Calculated properties

crystal & space group & theory & formation energy per atom [eV/atom] \\
\hline
La$_{2}$MnNi$_{9}$ & P4/mmm & r2SCAN meta-GGA & -0.01 \\
Rb(H$_{2}$SeO$_{3}$)(HSeO$_{3}$) & P2$_{1}$2$_{1}$2$_{1}$ & r2SCAN meta-GGA & -1.10 \\
Hf$_{4}$AlSnC$_{2}$ & P-6m2 & r2SCAN meta-GGA & -0.81 \\
SrRuIr$_{2}$Ga$_{4}$ & R-3m & r2SCAN meta-GGA & -0.52 \\